Computed values

RuO₂ (101) (space group P4₂/mnm), rutile-type, O atom 1.48 Å beneath the top atom of a 15.3 Å slab with two oxygen-terminated surfaces, cut across a 0.99 Å interlayer gap, geometry optimized in the 1×1 cell / r²SCAN / vertical shift from the bulk lattice site (positive towards the vacuum): 0.00 Å / lateral displacement relative to the bulk-terminated position: 0.04 Å / QTAIM atomic charge: -0.97 e / closest O-Ru contact: 1.963 Å
RuAl (311) (space group Pm3̄m), Al atom 0.82 Å below the top atom on the Al termination, 16.2 Å thick (1×1) slab with opposite Ru and Al terminations, cut between layers 0.45 Å apart and relaxed / r²SCAN (remark: r2SCAN probably overstates the clean faces' magnetism) / vertical shift from the bulk lattice site (positive towards the vacuum): -0.10 Å / lateral displacement relative to the bulk-terminated position: 0.10 Å / QTAIM atomic charge: 1.69 e / closest Al-Ru contact: 2.492 Å / atomic magnetic moment: 0.01 μ_B
MgAl₂O₄ (111) (space group Fd3̄m), spinel structure, 18.7 Å slab, relaxed in the 1×1 cell, a corrugated cut whose sides interlock by 0.65 Å, with Mg outermost on one side and O on the other, on the side cut with Mg outermost, for the Al atom 1.77 Å below the outermost atom / r²SCAN (remark: may depend on the slab's thickness) / vertical shift from the bulk lattice site (positive towards the vacuum): 0.23 Å / lateral displacement relative to the bulk-terminated position: 0.12 Å / QTAIM atomic charge: 2.52 e / closest Al-O contact: 1.834 Å / atomic magnetic moment: 0.00 μ_B
Pd2Si (space group P-62m), (10-10) surface, Fe2P-type structure, 16.8 Å slab, relaxed in the 1×1 cell, cut between atomic planes 1.49 Å apart, with Pd and Si outermost on one side and Pd on the other, on the side cut with Pd and Si outermost, for the Pd atom 1.55 Å below the outermost atom / r²SCAN (remark: may depend on the slab's thickness; the slab may have begun to change phase, so it may depend on the thickness) / vertical shift from the bulk lattice site (positive towards the vacuum): -0.02 Å / lateral displacement relative to the bulk-terminated position: 0.04 Å / QTAIM atomic charge: -0.62 e / closest Pd-Si contact: 2.38 Å
TiC (211) (space group Fm3̄m), C-terminated side of a relaxed 15.9 Å, 1×1 slab whose other side ends in Ti, cut splitting one plane between the faces, Ti at 1.66 Å depth below the outermost atom / r²SCAN (remark: may depend on the slab's thickness; r2SCAN probably overstates the clean faces' magnetism; the clean faces are a reconstruction, which may need heat to form) / vertical shift from the bulk lattice site (positive towards the vacuum): -0.21 Å / lateral displacement relative to the bulk-terminated position: 0.03 Å / QTAIM atomic charge: 1.72 e / closest Ti-C contact: 1.985 Å / atomic magnetic moment: 0.00 μ_B
ZrN (210) (space group Fm3̄m), outermost N atom of a relaxed 1×1 slab, Zr–N-terminated on both sides, thickness 15.4 Å, interlayer spacing 1.03 Å at the cleavage plane / r²SCAN (remark: r2SCAN probably overstates the clean faces' magnetism) / vertical shift from the bulk lattice site (positive towards the vacuum): -0.04 Å / lateral displacement relative to the bulk-terminated position: 0.10 Å / QTAIM atomic charge: -1.82 e / closest N-Zr contact: 2.155 Å
TiO₂ (101) (space group I4₁/amd), anatase structure, 17.6 Å slab, relaxed in the 1×1 cell, cut between atomic planes 1.18 Å apart, with O outermost on both sides, for the O atom 1.40 Å below the outermost atom / r²SCAN (remark: may depend on the slab's thickness) / vertical shift from the bulk lattice site (positive towards the vacuum): 0.04 Å / lateral displacement relative to the bulk-terminated position: 0.12 Å / QTAIM atomic charge: -1.20 e / closest O-Ti contact: 1.928 Å
Co (space group Fm-3m), B step (close-packed, with a triangular microfacet) on the (111) surface, unreconstructed, one layer high, from the vicinal (331) surface with terraces 5.0 Å wide, for the Co atom with 7 neighbours within 2.94 Å / GGA-PBEsol / outward displacement from the bulk position normal to the vicinal surface: -0.11 Å / average relative bond-length change Δd/d_bulk: -2.1 % / mean energy of the filled d states (E_F set to zero): -2.00 eV / atomic magnetic moment: 1.80 μ_B
Ir (space group Fm3̄m), kink in the [11̄0]-oriented step on the (110) surface, no reconstruction, (15 17 3̄) vicinal surface with 10.2 Å wide terraces and a kink-kink distance of 8.1 Å, average for 7-fold coordinated Ir atoms (neighbors within 3.25 Å) / GGA-PBEsol / outward displacement from the bulk position normal to the vicinal surface: -0.14 Å / average relative bond-length change Δd/d_bulk: -2.4 % / mean energy of the filled d states (E_F set to zero): -2.95 eV